H3PO4-aided attack of water that breaks the Ge–Ge bond of the Ge cluster model GeH2(GeH3)-GeH3 in the aqueous phase, 3 further explicit waters, etchant at 1 mol/L, direct path with no adduct
functional: LC-ωPBE-D3(BJ)/SMD//B3LYP-D4
remark: this method missed its lab check; the change with temperature is unreliable; ωB97M-V's barriers for Ge and SiGe are far above those from measured etch rates
per-bond log10 TST rate (rate in s⁻¹) for 1 M etchant at T = 80 °C: -16.9
per-bond log10 TST rate (rate in s⁻¹) for 1 M etchant at T = 160 °C: -13.2

the aqueous cleavage of the Al-N bond of Al(OH)2(H2O)-NHAl(OH)2(H2O) (a cluster model of AlN) by F⁻, 3 further explicit waters, etchant at 1 mol/L, a path on which the metal first binds the new group
functional: PBE0-D3(BJ)/SMD//B3LYP-D4
remark: this method missed its lab check; the change with temperature is unreliable; the metal has fewer neighbors than in many solids, so may react far more easily than its film; the metal may hold too few waters; ωB97M-V's barriers on metals are below measured ones; forms with a further bridge, which can be much lower, were left out
per-bond log10 TST rate (rate in s⁻¹) for 1 M etchant at T = 80 °C: 4.6

attack of HF2⁻, accompanied by NH4⁺, that cleaves the Ta–O bond of TaO(OH)2-OTaO(OH)2 (a molecular model of Ta2O5) in water, 3 further explicit waters, etchant at 1 mol/L, its parts already together, a path on which the metal first binds the new group
functional: PBE0-D3(BJ)/SMD//B3LYP-D4
remark: this method missed its lab check; the change with temperature is unreliable; rough, as its top isn't a saddle; the metal has fewer neighbors than in many solids, so may react far more easily than its film; the metal may hold too few waters; ωB97M-V's barriers on metals are below measured ones; forms with a further bridge, which can be much lower, were left out
log10 of the per-bond transition state theory rate in s⁻¹ at 80 °C with 1 M preformed etchant complex: 3.9

silicon–nitrogen bond rupture in a cluster model of polysilazane or hydrogen-rich nitride, SiH2(NH2)-NHSiH3, through acid hydrolysis with the H3O⁺ ion in aqueous media, 3 further explicit waters, etchant at 1 mol/L, associative path
functional: LC-ωPBE-D3(BJ)/SMD//B3LYP-D4
remark: this method missed its lab check; the change with temperature is unreliable; probably overstates the barrier, as another protonated group would leave first; rough, as its top isn't a saddle; ωB97M-V's Si-N barriers are far below those from measured etch rates
per-bond log10 TST rate (rate in s⁻¹) for 1 M etchant at T = 80 °C: 9.2
per-bond log10 TST rate (rate in s⁻¹) for 1 M etchant at T = 160 °C: 10.0

wet-etch step in which H3PO4 in water breaks the Ge-Si bond of the SiGe cluster model GeH2(SiH3)-SiH3, 3 further explicit waters, etchant at 1 mol/L, direct path with no adduct
functional: LC-ωPBE-D3(BJ)/SMD//B3LYP-D4
remark: this method missed its lab check; the change with temperature is unreliable; ωB97M-V's barriers for Ge and SiGe are far above those from measured etch rates
per-bond log10 TST rate (rate in s⁻¹) for 1 M etchant at T = 80 °C: -17.0
per-bond log10 TST rate (rate in s⁻¹) for 1 M etchant at T = 160 °C: -13.3

Si nitride Si-N bond cleavage by HF + H3O⁺ (Si(OH)3-NH2 cluster, water as solvent), 3 further explicit waters, etchant at 1 mol/L, its parts already together, associative path
functional: DLPNO-CCSD(T)/CBS//B3LYP-D4 plus ωB97M-V/SMD solvation
remark: this method missed its lab check; the change with temperature is unreliable; ωB97M-V's Si-N barriers are far below those from measured etch rates
log10 of the per-bond transition state theory rate in s⁻¹ at 80 °C with 1 M preformed etchant complex: 9.5

Si–Ge scission by OH⁻(aq) in SiGe underneath its native oxide (cluster model: Si(OSiH3)3-GeH3), 3 further explicit waters, etchant at 1 mol/L, associative path
functional: PBE0-D3(BJ)/SMD//B3LYP-D4
remark: this method missed its lab check; the change with temperature is unreliable; ωB97M-V's barriers for Ge and SiGe are far above those from measured etch rates
per-bond log10 TST rate (rate in s⁻¹) for 1 M etchant at T = 80 °C: 3.5

aqueous oxidation of the Si-Si bond of Si(OH)3-SiH3 (a cluster model of silicon) by H2O2 with F⁻, 3 further explicit waters, etchant at 1 mol/L, its parts already together, multistep oxidation
functional: r²SCAN-D4/SMD//B3LYP-D4
remark: this method missed its lab check; the change with temperature is unreliable
log10 of the per-bond transition state theory rate in s⁻¹ at 80 °C with 1 M preformed etchant complex: 4.5

the aqueous cleavage of the Ge-Ge bond of GeH(OH)2-GeH3 (a cluster model of germanium) by OH⁻, 3 further explicit waters, etchant at 1 mol/L, associative path
functional: ωB97M-V/C-PCM//B3LYP-D4
remark: this method missed its lab check; the change with temperature is unreliable; ωB97M-V's barriers for Ge and SiGe are far above those from measured etch rates
per-bond log10 TST rate (rate in s⁻¹) for 1 M etchant at T = 80 °C: 2.3

aqueous wet-etch step in which HF breaks the Si-Br bond of Si(SiH3)3-Br (a cluster model for silicon previously etched with a halogen), 2 further explicit waters, etchant at 1 mol/L, associative path
functional: r²SCAN-D4/SMD//B3LYP-D4
remark: this method missed its lab check; the change with temperature is unreliable
per-bond log10 TST rate (rate in s⁻¹) for 1 M etchant at T = 80 °C: 4.6

the aqueous cleavage of the Si-O bond of Si(OSiH3)2(NH2)-OSiH3 (a cluster model of silicon oxynitride) by HF with H3O⁺, 3 further explicit waters, etchant at 1 mol/L, its parts already together, associative path
functional: PBE0-D3(BJ)/SMD//B3LYP-D4
remark: this method missed its lab check; the change with temperature is unreliable; probably overstates the barrier, as another protonated group would leave first
log10 of the per-bond transition state theory rate in s⁻¹ at 80 °C with 1 M preformed etchant complex: 6.5

Si-N bond scission by aqueous HF in Si(NH2)3-N(SiH3)2 (a model cluster for Si3N4), 3 further explicit waters, etchant at 1 mol/L, associative path
functional: r²SCAN-D4/SMD//B3LYP-D4
remark: this method missed its lab check; the change with temperature is unreliable; probably overstates the barrier, as another protonated group would leave first; ωB97M-V's Si-N barriers are far below those from measured etch rates
per-bond log10 TST rate (rate in s⁻¹) for 1 M etchant at T = 80 °C: 2.8

aqueous cleavage of the B-O bond of [B(OH)2F-OSiH3]⁻ (a cluster model of borosilicate glass) by water, 3 further explicit waters, in pure water, dissociative path
functional: DLPNO-CCSD(T)/CBS//B3LYP-D4 plus ωB97M-V/SMD solvation
remark: this method missed its lab check; the change with temperature is unreliable
log10 k (Eyring, per bond, k in s⁻¹, 80 °C, pure water): 1.6
log10 k (Eyring, per bond, k in s⁻¹, 160 °C, pure water): 2.2

wet-etch step in which HBr in water breaks the In-Sb bond of the InSb cluster model In(OH)2(H2O)-SbH2, 3 further explicit waters, etchant at 1 mol/L, its parts already together, direct path with no adduct
functional: LC-ωPBE-D3(BJ)/SMD//B3LYP-D4
remark: this method missed its lab check; the change with temperature is unreliable; a lower path may exist; the metal has fewer neighbors than in many solids, so may react far more easily than its film; the metal may hold too few waters; ωB97M-V's barriers on metals are below measured ones
log10 of the per-bond transition state theory rate in s⁻¹ at 80 °C with 1 M preformed etchant complex: -7.0

Si-N bond scission by aqueous HF in Si(NH2)2(OH)-NHSiH3 (a model cluster for Si3N4), 3 further explicit waters, etchant at 1 mol/L, associative path
functional: ωB97M-V/C-PCM//B3LYP-D4
remark: this method missed its lab check; the change with temperature is unreliable; probably overstates the barrier, as another protonated group would leave first; ωB97M-V's Si-N barriers are far below those from measured etch rates
per-bond log10 TST rate (rate in s⁻¹) for 1 M etchant at T = 80 °C: 3.3

aqueous cleavage of the Si-O bond of Si((CH2)3NH2)(OH)2-OSiH3 (a cluster model of a low-k film or a silane's monolayer) by HF, 3 further explicit waters, etchant at 1 mol/L, associative path
functional: r²SCAN-D4/SMD//B3LYP-D4
remark: this method missed its lab check; the change with temperature is unreliable
per-bond log10 TST rate (rate in s⁻¹) for 1 M etchant at T = 80 °C: 4.6

aqueous cleavage of the Si-O bond of SiH2(OSiH3)-OSiH3 (a cluster model of hydrogen silsesquioxane) by water (helped by H3PO4), 3 further explicit waters, etchant at 1 mol/L, associative path
functional: LC-ωPBE-D3(BJ)/SMD//B3LYP-D4
remark: this method missed its lab check; the change with temperature is unreliable
per-bond log10 TST rate (rate in s⁻¹) for 1 M etchant at T = 80 °C: 0.5
per-bond log10 TST rate (rate in s⁻¹) for 1 M etchant at T = 160 °C: 0.7

aqueous oxidation of the Si-Si bond of SiH2(SiH3)-SiH3 (a cluster model of silicon) by H2O2 with F⁻, 3 further explicit waters, etchant at 1 mol/L, its parts already together, multistep oxidation
functional: DLPNO-CCSD(T)/CBS//B3LYP-D4 plus ωB97M-V/SMD solvation
remark: this method missed its lab check; the change with temperature is unreliable
log10 of the per-bond transition state theory rate in s⁻¹ at 80 °C with 1 M preformed etchant complex: -3.0

Si-Si bond cleavage in Si(OH)3-SiH3 (a cluster model of silicon) by HF2⁻ in aqueous solution, no further explicit waters, etchant at 1 mol/L, associative path
functional: r²SCAN-D4/SMD//B3LYP-D4
remark: this method missed its lab check; the change with temperature is unreliable; B3LYP-D4 and ωB97M-V disagree, so the saddle may be misplaced; with so few waters the separated reactants lie too high, so the etchant seems too reactive
per-bond log10 TST rate (rate in s⁻¹) for 1 M etchant at T = 80 °C: 5.3

aq. HOCl oxidation of Si(GeH3)(OH)2-GeH3 (Si-Ge bond, SiGe cluster model), 3 further explicit waters, etchant at 1 mol/L, multistep oxidation
functional: PBE0-D3(BJ)/SMD//B3LYP-D4
remark: this method missed its lab check; the change with temperature is unreliable; ωB97M-V's barriers for Ge and SiGe are far above those from measured etch rates
per-bond log10 TST rate (rate in s⁻¹) for 1 M etchant at T = 80 °C: 0.4

MoO2(OH)–OMoO2OH + H3O⁺(aq) (Mo–O acid hydrolysis, MoO3 cluster model), 3 further explicit waters, etchant at 1 mol/L, hydrolysis
functional: ωB97M-V/C-PCM//B3LYP-D4
remark: this method missed its lab check; the change with temperature is unreliable; rough, as its top isn't a saddle; probably too high, as the hydronium must stay beside the bond; the metal has fewer neighbors than in many solids, so may react far more easily than its film; the metal may hold too few waters; ωB97M-V's barriers on metals are below measured ones; forms with a further bridge, which can be much lower, were left out
per-bond log10 TST rate (rate in s⁻¹) for 1 M etchant at T = 80 °C: 0.9
per-bond log10 TST rate (rate in s⁻¹) for 1 M etchant at T = 160 °C: 1.0

aqueous cleavage of the B-O bond of [B(OH)F2-OSiH3]⁻ (a cluster model of borosilicate glass) by F⁻, 3 further explicit waters, etchant at 1 mol/L, dissociative path
functional: DLPNO-CCSD(T)/CBS//B3LYP-D4 plus ωB97M-V/SMD solvation
remark: this method missed its lab check; the change with temperature is unreliable; continuum solvation is poor at so high a charge
per-bond log10 TST rate (rate in s⁻¹) for 1 M etchant at T = 80 °C: -8.5

aqueous cleavage of the As-O bond of As(OH)2-OAs(OH)2 (a cluster model of the native oxide of a III-V compound of As) by HF, 3 further explicit waters, etchant at 1 mol/L, direct path with no adduct
functional: ωB97M-V/C-PCM//B3LYP-D4
remark: this method missed its lab check; the change with temperature is unreliable
per-bond log10 TST rate (rate in s⁻¹) for 1 M etchant at T = 80 °C: 0.2

wet-etch step in which HF in water breaks the In-As bond of the InAs cluster model In(OH)2(H2O)-AsH2, 3 further explicit waters, etchant at 1 mol/L, a path on which the metal first binds the new group
functional: ωB97M-V/C-PCM//B3LYP-D4
remark: this method missed its lab check; the change with temperature is unreliable; the metal has fewer neighbors than in many solids, so may react far more easily than its film; the metal may hold too few waters; ωB97M-V's barriers on metals are below measured ones
per-bond log10 TST rate (rate in s⁻¹) for 1 M etchant at T = 80 °C: -2.4